Simulation summary

## monoclinic hafnium oxide, N at an interstitial site ($\mathrm{N_{i}}$), total spin moment of 0 μB in the -1 charge state and 1 μB in the -2 charge state
r2SCAN meta-GGA results
remark: one charge is never the lowest (negative U); such energies were too low in their lab check
vertical photoionization energy (electron release from charge -2): 3.74 eV